DFT results

Compound, Symmetry, System, Theory, Result
PtPd₅, P4/mmm, keeping the Pd₅Ni lattice, HISS, calculated band gap 0.00 eV
Zr2Nb, I4/mmm, on the lattice of Ta2Nb, LAK, N(E) within ~0.2 eV of EF 1.463 states/eV per atom; Fermi velocity averaged over the Fermi surface 3.904 10⁵ m/s